Computed values

ωB97M-V//ωB97X-D3(BJ) run on gaseous NbF, name: niobium monofluoride finished: niobium 5s content of the orbital vacated by vertical electron removal = 73 %, niobium 4d content of the orbital vacated by vertical electron removal = 20 %, fraction of the orbital vacated by vertical ionization not spanned by the occupied free-atom shells = 7 %, hole-orbital RMS radius (vertical ionisation) = 1.9 Å
ωB97X-D3(BJ) run on gaseous SiH(NSi2H6)⁻, doublet, anion of: (disilylamido)hydridosilicon finished: zero-point energy = 1.730 eV
scalar-relativistic r2SCAN run on an isolated pair of neutral Xe and Pt atoms, lowest electronic state found, spin-unrestricted finished: S² expectation value at an internuclear distance of 0.9 Å = 2.00, S² expectation value at an internuclear distance of 1 Å = 0.00, S² expectation value at an internuclear distance of 1.1 Å = 0.00, S² expectation value at an internuclear distance of 1.2 Å = 0.00, S² expectation value at an internuclear distance of 1.3 Å = 0.00, S² expectation value at an internuclear distance of 1.4 Å = 0.00
rev-vdW-DF2//r2SCAN+rVV10 run on rearranged form of α-cristobalite SiO2(101) with NH2, after replacing 2.5 NH2 per nm² by Cl, reaction NH2(surface) + HCl(g) → Cl(surface) + NH3(g), 1.63 nm² slab cell (remark: not checked against measurements; the surface is metastable, as it has a lower form) finished: ΔEr averaged over coverage from 0 to this value = -0.27 eV, coverage-averaged reaction energy, 1.2 nm⁻² → this coverage = -0.27 eV
rev-vdW-DF2 run on pristine (111) facet of Au, ordered monolayer of the phosphonic acid C8H19O3P (R-PO(OH)2 → RPO3* + H2, R = octyl), coverage 3.92 molecules nm⁻², 2 per surface cell (remark: this kind of calculation missed its lab check; such changes were mostly too negative; without the herringbone reconstruction) finished: work function change upon coating = 0.02 eV
rev-vdW-DF2 run on CCHCHC(C)CHC on Ru(0001) (remark: this method missed its lab check) finished: formation energy w.r.t. CH4(g) + H2(g) = 6.51 eV
r2SCAN meta-GGA run on wurtzite AlN doped with 33.3% Lu on the cation sites, (0001) film, biaxial strain ε = 0%, one quasi-random cation arrangement in an Al32Lu16N48 cell (remark: not checked against measurements) finished: longitudinal wave velocity along the c axis at constant electric displacement = 6.63 km s⁻¹
r2SCAN+rVV10 run on adsorbate-free Si(100) with buckled Si-Si dimers in a p(2×2) arrangement, C atom (bonded to H and 2 C; one of 3 alike) of intact adsorbed pyridine, θ = 0.85 nm⁻² finished: bond length d(C-H) = 1.08 Å, length of the shortest carbon–carbon bond = 1.38 Å, longest C–C bond = 1.39 Å, height h above the top non-H atom of the adsorbate-free slab = 3.4 Å
B2GP-PLYP-D3(BJ)//ωB97X-D3(BJ) run on the gas-phase dissociative electron attachment e⁻ + MnO(OH)2 → Mn(OH)2⁻ + O (remark: not checked against measurements; spin-contaminated) finished: reaction threshold energy from thermochemistry at 0 K = 1.58 eV
rev-vdW-DF2//r2SCAN+rVV10 run on clean (2×1)-reconstructed Si0.5Ge0.5(001) under −2.0% epitaxial strain, matched to Si, reaction SiH3CH3(g) → SiH2CH3* + H* (dissociative adsorption) at the two atoms of one dimer (bare Si and bare Si), in-plane supercell area 2.36 nm² (remark: not checked against measurements; one random arrangement of the alloy) finished: precursor-state adsorption energy before reaction (negative = bound) = -0.43 eV, energy of the product relative to the separated reactants = -2.01 eV
HSE06 on r2SCAN+rVV10 geometries run on Ba/Ta co-substituted rutile TiO2 (1 Ba and 2 Ta per 8 f.u., each replacing one Ti), lowest-energy configuration found, relaxed to zero stress, space group Cm (remark: not checked against measurements; the rutile cell is probably only metastable; the rutile cell is partly reconstructed) finished: theoretical E_gap = 4.46 eV
r2SCAN-D4//ωB97X-D3(BJ) run on the gas-phase dissociative electron attachment e⁻ + MoH2Cl → MoH2⁻ + Cl (remark: not checked against measurements) finished: reaction threshold energy from thermochemistry at 0 K = 3.04 eV
ωB97M-V//r2SCAN+rVV10 run on amorphous HfO2 with 6.7 OH per nm², reaction O-H* + Hf(MeCp)2Me(OMe) → O-Hf(MeCp)2Me* + MeOH (Hf(MeCp)2Me(OMe) = methoxo(methyl)bis(methylcyclopentadienyl)hafnium) at a full inhibitor layer of butanethiol (bound by BuSH + OH* → C4H9S* + H2O; 3.3 per nm²), 1.19 nm² cell (remark: not checked against measurements; a surface atom is drawn up, over an unknown barrier; an unconfirmed saddle; one patch of a glass that a learned potential made) finished: energy of the transition state with respect to the separated reactants = 0.41 eV, activation barrier from the adsorbed state = 1.66 eV, shift of the transition-state energy by the inhibitor, inhibited less uninhibited surface, each at its best site = 1.16 eV
r2SCAN+rVV10 run on bare W(110), reaction Ru(EtCp)2 → C14H17Ru* + H* (by C-H scission; Ru(EtCp)2 = bis(ethylcyclopentadienyl)ruthenium) at a full inhibitor layer of 3-hexyne (bound by hexyne → C6H9* + ½ H2; 3.4 per nm²), less one molecule per cell,, 1.48 nm² cell finished: Bader charge of the reacting W atom at the transition state = 0.31 e, Bader charge of the reacting C atom at the transition state = -0.24 e, Bader charge of the reacting H atom at the transition state = -0.21 e
PBEsol + transition-state theory with r2SCAN vibrations run on NbSi2 (P6_222), Si monovacancy (remark: the same calculation in r2SCAN missed its lab check on diffusion in compounds) finished: log10 Dd ∥ c (defect diffusivity in cm²/s, T = 300 °C) = -9.4
ωB97M-V//ωB97X-D3(BJ) run on gaseous InMe, name: methylindium finished: carbon 2p content of the orbital vacated by vertical electron removal = 36 %, indium 5s content of the orbital vacated by vertical electron removal = 28 %, indium 5p content of the orbital vacated by vertical electron removal = 24 %, carbon 2s content of the orbital vacated by vertical electron removal = 4 %, fraction of the orbital vacated by vertical ionization not spanned by the occupied free-atom shells = 5 %, hole-orbital RMS radius (vertical ionisation) = 2.0 Å